Crystal, Space group, Functional, Remark, Calculated E_g [eV]
MnHgS2, "Pmc21, orthorhombic", HSE03, not the ground state, 0.93
Au2Sb, P63/mmc, HSE06, -, 0.00